Calculated properties

Compound  System  Method  Unpaired electrons (charge -1)
monoclinic zirconia  Ta substitutional on Zr  r²SCAN with HSE06 band edges  2